DFT results

HSE06 gives Y3CoO6 (Cmc2_1) a formation energy of -3.1 eV per atom.
r2SCAN gives BaBe2Si2O7 (Pmn21) a formation energy of -3.2 eV per atom.